Formula	Symmetry	Case	Functional	Remark	Orientationally averaged effective hole mass (harmonic average) [m₀]
hexagonal Bi2GaInS6	No. 187	under uniaxial strain of +3% in the [0001] direction	GLLB-SC	-	0.689
rhombohedral ScAlO3	No. 148	pressurized to 4.5 GPa	DFT (PBEsol)	doubtful	1.950